DFT results

a free-standing (001) slab of polar orthorhombic (Pca21) HfO2 with 2 cation layers (c-axis polarization, per 26 Å² cell: 1 extra OH⁻ on the positive side, 1 extra H⁺ on the negative side) was studied in PBEsol on r2SCAN+rVV10 geometries (remark: not checked against measurements; it may have no barrier to the lower form; only metastable), where its γ_surf (mean of both faces, relative to the crystal and free H2O at 0 K) equals 1.15 J m-2 and its total energy referenced to the bulk monoclinic (P21/c) crystal and isolated H2O molecules at T = 0 K equals 1000.1 meV per cation.